DFT results

Task: estimate the r2SCAN+D3(BJ)-ATM result for Y2SiMoO8 in I-4, tetragonal (+2.4% biaxial strain in the (001) plane, other dimensions held).
Answer: total energy per atom referenced to zero strain 16.41 meV per atom and ⟨σ_∥⟩ (tension positive) 8.916 GPa

Task: estimate the rev-vdW-DF2 result for the gallium telluride Ga2Te3 in I4_1md, tetragonal (+1.5% biaxial strain in the (001) plane, other dimensions held).
Answer: total energy per atom referenced to zero strain 2.861 meV per atom and ⟨σ_∥⟩ (tension positive) 0.848 GPa

Task: estimate the r²SCAN result for SiGe3 in R3m, rhombohedral (-1.5% biaxial strain in the (0001) plane).
Answer: total energy per atom referenced to zero strain 6.236 meV per atom and ⟨σ_∥⟩ (tension positive) -3.105 GPa

Task: estimate the HSEsol result for Al2NP in P3m1, trigonal (+1.6% biaxial strain in the (11-20) plane).
Answer: total energy per atom referenced to zero strain 7.061 meV per atom and ⟨σ_∥⟩ (tension positive) 4.068 GPa

Q: What does r²SCAN give for the gallium aluminum nitride Ga3AlN4 in I-42m, tetragonal (-1.5% uniaxial strain along [001])?
A: The total energy per atom referenced to zero strain is 1.467 meV per atom and the axial stress under uniaxial loading (tensile positive) is -2.593 GPa.

Task: estimate the MACE-MPA-0 (machine-learned potential) result for Sc2TeS in P6_3/mmc, hexagonal (-3.6% biaxial strain in the (0001) plane).
Answer: total energy per atom referenced to zero strain 26.22 meV per atom and ⟨σ_∥⟩ (tension positive) -5.883 GPa

Task: estimate the r²SCAN result for LiInTe2 in P-3m1 (+1.5% uniaxial strain along [11-20]).
Answer: total energy per atom referenced to zero strain 0.954 meV per atom and axial stress under uniaxial loading (tensile positive) 0.722 GPa

Q: What does CHGNet 0.3.0 (machine-learned potential) give for the niobium arsenide NbAs in I4_1md, tetragonal (+2% biaxial strain in the (110) plane)?
A: The total energy per atom referenced to zero strain is 5.778 meV per atom and the ⟨σ_∥⟩ (tension positive) is 2.444 GPa.